Computed values

crystal  space group  system  method  remark  formation energy [eV]
B$_{4}$N$_{3}$P  No. 38  $\mathrm{V_{B}}^{0}$ (next to 2 N), 64 atoms per supercell, pure elements as reference  DFT (PBEsol)  -  -0.65
Al$_{3}$CoNi$_{3}$Pt  No. 6  $\mathrm{V_{Al}}^{0}$ (site 1 of 3), 24 atoms per supercell, pure elements as reference  SevenNet-0 (machine-learned potential)  -  2.81
Al$_{7}$As$_{3}$Sb$_{4}$  No. 160  $\mathrm{Sb_{As}}^{0}$ (site 3 of 3), 42 atoms per supercell, pure elements as reference  DFT (r2SCAN)  -  0.58
HfOZr$_{2}$  No. 52  $\mathrm{V_{O}}^{0}$, 32 atoms per supercell, pure elements as reference  DFT (LDA)  doubtful: it includes the strain energy of another functional's geometry  6.60